First-principles data

Ti₂TaIr (No. 123) by v2-sregTM => calculated VBM–CBM gap 0.0 eV
CoCu₃In₆ (No. 156), neutral Co interstitial, vs. pure elements, 30 atoms/cell by DFT-r2SCAN => E_form 1.0 eV